Simulation summary

| Crystal | Space group | Case | Functional | Volume [Å³ per atom] |
|---|---|---|---|---|
| Au<sub>2</sub>AgZn | P4/mmm | at a pressure of 12 GPa | HSE | 15.4 |
| MgBe<sub>3</sub>C<sub>8</sub> | Immm | - | r2SCAN+rVV10 | 10.3 |
| Zn<sub>2</sub>Hg<sub>4</sub>Se<sub>5</sub>Te | P3m1 | (10-10)-plane biaxial strain: +2% | r2SCAN+SOC | 28.5 |
| KAgF6 | R-3m | at 1.5 GPa | SCAN+rVV10 | 13.4 |
| FeCo<sub>2</sub>PdN | P4/mmm | - | r2SCAN+rVV10 | 10.9 |
| MgHgZnSe<sub>3</sub> | P3m1 | - | LDA | 25.2 |
| HgCdSSe | R3m | - | HSE | 27.5 |
| SrMgAg<sub>2</sub>Al<sub>2</sub> | C2/m | - | SOGGA | 21.7 |